PBE run on BrClCu₂ in Cm, #8 finished: mean interatomic distance between chlorine and its 4 nearest neighbouring atoms = 2.354 Å, mean interatomic distance between bromine and its 4 nearest neighbouring atoms = 2.479 Å